PBEsol run on PbCdSSe (R3m), at 4 GPa finished: conduction-band effective mass = 0.21 mₑ
PBE+D3 run on monoclinic Al8Se5S3 (Pm, no. 6), (001) plane strained biaxially by +0.8% (remark: doubtful) finished: conduction-band effective mass = 0.48 mₑ
PBE run on BaPt2Se3 (P41212) finished: conduction-band effective mass = 0.97 mₑ
PBE run on monoclinic MgZrTa2O8 (Cm, no. 8), (001) in-plane biaxial strain of +3%, no out-of-plane cell relaxation finished: conduction-band effective mass = 1.54 mₑ
PBEsol run on trigonal Pb2Cd4Se3Te3 (P3m1, no. 156) finished: conduction-band effective mass = 0.23 mₑ
PBEsol run on tetragonal LaYAl2O6 (P4/mmm, no. 123) finished: conduction-band effective mass = 0.50 mₑ
LDA run on Rb2PbGeO4 (C2) (remark: doubtful) finished: conduction-band effective mass = 1.72 mₑ
rSCAN run on BiSb3Se3Te3, 2D sheet finished: conduction-band effective mass = 0.12 mₑ